Calculated properties

| Formula | Case | Method | Remark | Result |
|---|---|---|---|---|
| GaMe3 adsorbed on Mo(110), with half a layer of O in threefold hollows (2×1) | coverage 0.89 per nm², intact | rev-vdW-DF2 | not checked against measurements; at best metastable, as a reacted form is lower in r2SCAN+rVV10 | E$_{ads}$ (negative for stable adsorption) -0.67 eV |
| electron-attachment-induced fragmentation of vapor-phase ZrCl(OH) into Zr(OH)⁻ and neutral Cl | - | B2GP-PLYP-D3(BJ)//ωB97X-D3(BJ) | not checked against measurements; a ground state's spin is unsure; spin-contaminated | thermochemical reaction threshold ΔE(0 K) 4.87 eV |
| non-crystalline Ga-Zn oxide of metal composition Ga:Zn = 1:2 | O atom (bonded to 1 Ga and 2 Zn; 3.10 Å from the defect) at interstitial H (charge -1; as a hydroxyl; nearest metals Ga at 2.4 Å, Zn at 2.5 Å, Zn at 2.5 Å, Zn at 2.6 Å and Zn at 3.0 Å) | r²SCAN | such values missed their lab check; a learned potential made the glass; it may ionize in a larger cell; metals trap two of the electrons, and in HSE06 such forms are almost never as stable as charge +1 | ¹⁷O QCC (C_Q) 5.45 MHz; quadrupolar asymmetry 0.41 |
| a-In–Ga–Zn–O with cation ratio In:Ga:Zn = 10:1:1 | Ga atom (with a share of the trapped electrons; neighbours O at 1.84, 1.85 and 1.94 Å; nearest metal In at 2.81 Å; 2.66 Å from the defect) at interstitial H (charge -1; as a hydroxyl; nearest metals In at 2.6 Å, Ga at 2.7 Å, In at 2.7 Å, In at 2.7 Å and In at 2.8 Å) | r²SCAN | such values missed their lab check; a learned potential made the glass; it may ionize in a larger cell; metals trap two of the electrons, and in HSE06 such forms are almost never as stable as charge +1 | gallium-71 quadrupolar coupling C_Q -18.3 MHz; quadrupolar asymmetry 0.55 |